DFT results

[r²SCAN on r²SCAN+rVV10 geometries] clean monoclinic ZrO2(-111) slab, Si atom (bonded to 3 H and N, and to O of the surface) of intact adsorbed trisilylamine, 0.75 nm⁻² coverage (remark: at best metastable, as a reacted form is lower): Bader atomic charge q(Si) in the electronic ground state = 2.84 e, Bader charge on Si in the core-hole state, including the charge of the hole = 2.24 e, Bader electrons gained by the adsorbate upon core-hole creation (overestimates the charge transfer) = 0.34
[DFT (r2SCAN)] HfSiO4 (I41/amd), N on O's site next to Si on Hf's site, charge +3, atom: Si with 4 O at 1.65 to 1.98 Å and 1 N at 1.85 Å, part of the defect: ground-state q_Bader(Si) = 3.17 e, shift in the QTAIM atomic charge of Si from its value in the defect-free crystal = -0.02 e
[r²SCAN on r²SCAN+rVV10 geometries] clean Ru(0001), intact adsorbed SiH2(NHtBu)2, 0.63 nm⁻² coverage (remark: at best metastable, as a reacted form is lower): work function (WF) of the surface with the adsorbed species = 4.31 eV
[r²SCAN+rVV10] cation-codoped polar orthorhombic HfO2 containing Ba (6.25% of cation sites) and Ta (12.5% of cation sites), zero external stress, random alloy modelled by one Hf26Ta4Ba2O64 SQS: effective coordination number of oxygen = 3.2, mean bond length at O sites = 2.119 Å
[LAK on r²SCAN geometries] amorphous Ga-Zn-O with Ga:Zn = 1:5, O atom (bonded to 2 Ga and 1 Zn; 3.75 Å from the defect) at an O vacancy (charge +2; the missing O was bonded to 1 Ga and 3 Zn; nearest metals Ga at 2.0 Å, Zn at 2.1 Å, Zn at 2.6 Å, Zn at 2.7 Å and Ga at 3.2 Å) (remark: such values missed their lab check; a learned potential made the glass): ¹⁷O quadrupolar coupling constant C_Q = 4.77 MHz
[DFT (r2SCAN)] a-InGaZnO (In:Ga:Zn = 10:1:1), O atom (bonded to 3 In and 1 Zn; 3.17 Å from the defect) at an O vacancy (charge +2; the missing O was bonded to 2 In and 2 Zn; nearest metals Zn at 2.2 Å, In at 2.3 Å, In at 2.5 Å, Zn at 2.5 Å and In at 3.4 Å) (remark: such values missed their lab check; a learned potential made the glass): ¹⁷O quadrupolar coupling constant C_Q = -1.65 MHz, electric field gradient asymmetry parameter = 0.65
[DFT (r2SCAN)] Ru substituting for Ti at the coincidence interface of C54 TiSi2(001) with Si-terminated 3C-SiC(111), one solute atom per 0.59 nm², matched at 3:7 surface cells, rotated by 10.7°, SiC strained by 1.6% and 1%, with a the shortest axis and c the longest (remark: this method missed its lab check; an idealized interface, with no sites tried inside the SiC): solute-induced change in the work of separation per solute atom in the Rice-Wang model, solute on the TiSi2 side after fracture (negative = embrittling) = 0.40 eV, solute-induced change in the work of separation per unit area, with the solute left on the TiSi2 fracture surface = 0.11 J/m2
[RPBE//r²SCAN+rVV10] clean Ta(110), reaction SiH3(NiPr2) → SiH3* + NiPr2* (dissociative adsorption), surface supercell of 1.23 nm² (remark: r2SCAN+rVV10 missed its lab check on barriers; a barrierless path may exist; a lower path may exist): activation energy with respect to the adsorbed reactant = 0.20 eV, apparent barrier referenced to separated reactants = -0.61 eV
[HSE06 on r²SCAN geometries] a-InGaZnO (In:Ga:Zn = 4:1:1), In atom (bonded to 6 O; 3.11 Å from the defect) at interstitial H (charge -1; as H on metal; nearest metals In at 1.8 Å, In at 2.1 Å, Zn at 3.0 Å, In at 3.1 Å and In at 3.4 Å) (remark: such values missed their lab check, which had only other elements; a learned potential made the glass; usually not the lowest form at this charge): indium-115 quadrupolar coupling C_Q = 205 MHz
[r²SCAN ΔSCF on r²SCAN+rVV10 geometries] clean (0001)-oriented α-Al2O3 surface, surface Al atom (bonded to 3 O, and to Cl of the adsorbate; 0.4 Å above the adsorbate-free surface's top heavy atom; one of 2 alike) beside intact adsorbed AlMeCl2, 0.73 nm⁻² coverage (remark: its lab check passed, but had no case like this; its calibration, in a metal, may not carry over): BE(Al 2p3/2) relative to E_vac of the surface prior to adsorption (single-line experimental calibration) = 79.09 eV
[PBEsol on r²SCAN geometries] Ni2Al3 (P-3m1), Mo on Al's site, the lowest of the inequivalent sites, rich limits set by the pure elements or spontaneous vacancies, ignoring other compounds (remark: not checked against measurements): dissolution energy of Mo from bulk Mo (Ni-rich) = 1.34 eV, dissolution energy of Mo from bulk Mo (Al-rich) = 2.38 eV
[HISS] hexagonal La2O3 (No. 164), point defect N_O, μ_tot(q = +7) = 0 μB, μ_tot(q = +6) = 1 μB, q = +6 in a metastable atomic configuration (remark: it has rearranged away from the named sites; one charge is never the lowest (negative U); an unsure charge correction; the host also self-traps holes; such values missed their lab check): luminescence band width at 0 K for capture of a hole by the defect with charge +6 = 0.42 eV
[r²SCAN+rVV10] Ir(111) with a quarter monolayer of O adsorbed at fcc hollows in a (2×2) pattern, surface Ir atom (bonded to 9 Ir, and to Br and Ti of the adsorbate; 1.2 Å below the adsorbate-free surface's top heavy atom) beside intact adsorbed TiBr4, 0.98 nm⁻² coverage (remark: at best metastable, as a reacted form is lower; a bond of the surface opens): min. Ir-Ir bond distance = 2.68 Å, longest Ir–Ir bond = 2.82 Å, substrate–adsorbate bond distance d(Ir–Br) = 2.59 Å, substrate–adsorbate bond distance d(Ir–Ti) = 3.24 Å
[r²SCAN+rVV10] antipolar orthorhombic (Pbca) HfO2 with Sc on 6.25% of the cation sites and compensating vacancies on 1.56% of the O sites, clamped to the polar phase's (001) plane at +2% biaxial strain, in its own lowest orientation, one quasi-random Hf30Sc2O63 cell (remark: not checked against measurements): calculated energy gap (counting any defect levels) = 4.0 eV
[DFT (r2SCAN)] cubic diamond (C), Mg_C–Be_C pair, most stable geometry for each charge state: lowest of the three principal elastic dipole components, charge -1, Fermi level pinned to the VBM (positive = lattice dilation) = 19.0 eV, elastic dipole P_mid (intermediate eigenvalue, positive for outward expansion of the crystal), charge -1, E_F = VBM = 31.5 eV, P_1 in the -1 charge state for E_F = E_v (elastic dipole principal values ordered P_1 ≥ P_2 ≥ P_3, positive for dilatation of the crystal) = 41.1 eV
[HSE06-D3(BJ)//r²SCAN+rVV10 with a ωB97M-V cluster correction] α-cristobalite SiO2(101) with 4.9 single silanols per nm², reaction O-H* + BCl3 + H2O → O-BCl2* + HCl + H2O (first ligand exchange), 1.63 nm² cell (remark: not checked against measurements): co-adsorption energy of both molecules before reaction, negative if bound = -1.55 eV, energy of reaction ΔE_r (reactants and products both separated) = -0.72 eV, reaction energy ΔE from non-interacting reactants to adsorbed products, desorption not included = -1.39 eV, desorption energy of both gaseous products = 0.67 eV
[DFT (PBEsol)] bare Cu(111), band of the symmetric N-C stretch of CH3 bonded to N (one mode per cell) at the reacting site after the step SiMe3(NMe2) → SiMe3* + NMe2*, 0.9 nm² cell (remark: such values missed their lab check in r2SCAN+rVV10; the product may have lower forms): harm. freq. = 924 cm-1
[DFT (r2SCAN)] antipolar Pbca phase of Hf0.5Zr0.5O2 with Y substituted on 12.5% of the cation sites and 3.12% of the O sites vacant for charge compensation, epitaxially strained to the (001) plane of the polar phase at 0% biaxial strain, in its own lowest-energy orientation, single Hf14Zr14Y4O62 SQS (remark: not checked against measurements): relative energy (polar Pca2_1 film = 0) = 0.3 meV per formula unit
[r²SCAN+rVV10//rev-vdW-DF2] SiH3Cl* → SiH3* + Cl* over Si-terminated NbSi2(10-12) in the presence of 7.8 CH3O per nm², A = 1.53 nm² (remark: the same calculation in rev-vdW-DF2 missed its lab check on clean surfaces' barriers; the surface itself rearranges; an adsorbed state may be short-lived; it may split as it lands; the saddle has no imaginary mode on a rigid slab; the layer rearranges into a higher form than its reference, and a lower one may exist; the barrier may be too low, as DFT didn't follow the whole path): reaction barrier measured from the adsorbed reactant = 1.88 eV
[r²SCAN-D4//ωB97X-D3(BJ)] gas-phase dissociation NbCl4(OSiMe3) → NbCl3(OSiMe3) + Cl (remark: not checked against measurements): BDE(0 K) = 3.43 eV
[B2GP-PLYP-D3(BJ)//ωB97X-D3(BJ)] the gas-phase dissociation Ti(CH2Ph)Cl3 → Ti(CH2Ph)Cl2 + Cl (remark: not checked against measurements): BDE(0 K) = 4.01 eV
[DFT (r2SCAN)] a-InGaZnO (In:Ga:Zn = 3:1:2), Zn atom (bonded to 4 O; 3.21 Å from the defect) at interstitial H (charge +1; as a hydroxyl; nearest metals Ga at 2.3 Å, In at 2.7 Å, In at 2.7 Å, In at 2.9 Å and In at 2.9 Å) (remark: such values missed their lab check; a learned potential made the glass; includes a lasting rearrangement of the glass): ⁶⁷Zn quadrupole coupling constant (C_Q) = -22.6 MHz, electric field gradient asymmetry parameter = 0.41
[DFT (r2SCAN)] Ti (No. 194), point defect He_i, additional low-lying site, He in 4-fold Ti coordination, offset by 1.65 Å from the nearest unrelaxed Ti position (remark: not checked against measurements): energy above the r2SCAN ground-state configuration (He coordinated by 3 Ti, ZPE not included) = 0.20 eV
[RPBE on r²SCAN geometries] substitutional In on the Ni site in amorphous Ni60Nb40, avg. over sites (remark: the same calculation in r2SCAN missed its lab check; a learned potential made the glass; only 1 site gave a value; sites were chosen for an easy hop of the host's atom): excess activation energy of vacancy-mediated hopping over Ni's own (hop barrier difference less vacancy binding) = -0.38 eV
[optB88-vdW//rev-vdW-DF2] CH3CH(CH2)NC(CH3)NCH(CH3)CH3 adsorbed on Co/Si-terminated CoSi(100) precovered with 15.4 Si per nm², 1.56 nm² cell (remark: the same calculation in rev-vdW-DF2 missed its lab check on clean surfaces; the surface itself rearranges; the layer rearranges into a lower form than its reference; an adsorbed state may be short-lived; the layer is metastable): ΔE_f (vs. CH4(g), NH3(g), H2(g)) = 4.63 eV, shift in adsorption energy vs. the clean surface (positive if weaker) = -0.13 eV
[ωB97X-D3(BJ)] exchange reaction Ti(CH3)Cl3(g) + SiH2Cl2(g) → TiH(CH3)Cl2(g) + SiHCl3(g): length of the first reactant's titanium–chlorine bond undergoing reaction = 2.17 Å, MBO of the reacting Ti–Cl bond in reactant 1 = 1.15, atomic charge of Ti in the first reactant from Hirshfeld population analysis = 0.45 e, length of the reacting Si–H bond in the second reactant = 1.47 Å, Mayer's bond order for the reacting silicon-hydrogen bond in the second-listed reactant = 0.94, silicon partial charge in reactant 2 (Hirshfeld scheme) = 0.35 e
[rev-vdW-DF2] the reaction Rh(cod)(Cp)* → Rh(cod)* + (Cp)* on Rh(211) precovered with 7.9 NH per nm², 1.78 nm² cell, cod: 1,5-cyclooctadiene (remark: this method missed its lab check on clean surfaces' barriers; it binds differently on the clean surface): ΔE_TS relative to the clean surface (gas-phase reference for both) = 4.01 eV
[DFT (r2SCAN)] Ni on Si's site near the interface of pseudomorphic Si0.75Ge0.25 on Si(001), 1.9 Å into the Si from interface 1, at a site bonded to 4 Si (remark: one site in one model): defect transition level (0/-1) above E_V of Si0.75Ge0.25 = 0.26 eV
[HSE06 on r²SCAN+rVV10 geometries] antipolar Pbca ZrO2 co-doped with 3.12% Y on the cation sublattice and 1.56% Cl on the anion sublattice, zero external stress, random alloy modelled by one Zr31YO63Cl SQS (remark: not checked against measurements): energy relative to the polar o-phase (Pca2_1) = -9.7 meV per formula unit
[LAK on r²SCAN geometries] amorphous In-Zn-O with In:Zn = 1:3, O atom (bonded to 3 In and 1 Zn at 1.92 to 2.28 Å), defect-free, melt-quenched sample 7 (remark: such values missed their lab check; a learned potential made the glass): ¹⁷O quadrupolar coupling constant C_Q = -1.63 MHz
[DFT (r2SCAN)] TaN (P-6m2), Cl trapped at a vacancy of Ta, Cl next to 6 N and 7 Ta, including the vacancy's formation, Cl taken from HCl with release of H2, removed Ta referred to the pure element (remark: not checked against measurements): solution energy without ZPE correction = 8.07 eV, ZPE-corrected solution energy = 8.07 eV
[hybrid DFT (HSE06)] β-Si3N4, Si_N–C_N pair, charge -1, spin 1/2, on the N site with 3 Si at a mean 1.73 Å and the N site with 3 Si at a mean 1.73 Å, about C1 symmetry, nucleus: Si with 4 N at 1.69 to 1.73 Å, 2.99 Å from the atom with the most spin (remark: this charge is never the stable one; the isotropic part lacks core polarization): Si-29 contact hyperfine constant = -47.9 MHz, ²⁹Si anisotropic hyperfine parameter b (with A∥ = a + 2b) = -1.72 MHz